Relaxed structures from a DFT study of the aqueous cleavage of the Al-Sb bond of AlCl2(H2O)-SbH2 (a cluster model of AlSb) by HBr; 3 further explicit waters, its parts already together

They can include metastable forms and fragments. Learned potentials proposed many of the starting structures.

The reactants' complex (1 Al, 1 Br, 2 Cl, 11 H, 4 O and 1 Sb atoms, singlet), relaxed in B3LYP-D4 in a continuum of water:
20
pbc="F F F"
O -0.775 1.039 -0.59
Al -1.724 1.08 0.989
Cl -2.721 3.011 0.954
Cl -0.226 1.143 2.612
Sb -3.316 -1.036 1.162
Br 1.625 2.96 -1.459
O 2.397 0.828 0.773
O 2.307 -1.366 -0.29
O -0.203 -1.415 -1.285
H -0.529 0.128 -0.952
H -0.067 1.697 -0.856
H -3.619 -1.007 -0.532
H -1.995 -2.124 0.945
H 2.22 1.522 0.064
H 1.648 0.891 1.411
H 2.354 -0.184 0.298
H 2.43 -2.074 0.364
H 1.394 -1.485 -0.664
H -0.853 -1.902 -0.745
H -0.347 -1.705 -2.201

The products' complex (1 Al, 1 Br, 2 Cl, 11 H, 4 O and 1 Sb atoms, singlet), relaxed in B3LYP-D4 in a continuum of water:
20
pbc="F F F"
O 1.384 0.603 -0.561
Al 1.77 1.531 0.936
Cl 0.67 3.373 0.808
Cl 3.898 1.842 0.922
Sb -2.759 0.751 1.882
Br 1.125 0.297 2.796
O -1.057 0.2 -1.358
O 2.296 -1.698 -1.113
O -0.193 -2.432 -1.888
H 0.427 0.524 -0.885
H 1.836 -0.303 -0.779
H -2.632 -0.386 3.159
H -4.439 0.975 2.164
H 2.895 -1.714 -1.876
H -2.346 2.058 2.912
H -1.402 0.753 -2.078
H -1.659 0.347 -0.601
H 1.441 -2.092 -1.433
H -0.634 -3.062 -1.297
H -0.622 -1.567 -1.709

An intermediate (1 Al, 1 Br, 2 Cl, 11 H, 4 O and 1 Sb atoms, singlet), relaxed in B3LYP-D4 in a continuum of water:
20
pbc="F F F"
O 0.494 1.653 -0.29
Al -0.914 0.375 0.011
Cl -2.348 -1.327 -0.088
Cl -2.328 1.927 -0.767
Sb -0.264 -0.326 -3.126
Br 3.379 0.362 -0.416
O -1.094 0.745 1.865
O 0.524 -0.886 0.3
O 0.158 -1.31 2.971
H 0.327 2.385 -0.908
H 1.456 1.384 -0.379
H 0.651 -1.67 -3.661
H 0.496 0.759 -4.211
H -0.362 -2.036 3.351
H -0.676 0.068 2.473
H -0.84 1.626 2.189
H 0.532 -1.274 1.211
H 1.464 -0.626 0.091
H 0.906 -1.177 3.577
H -1.562 -0.65 -4.193
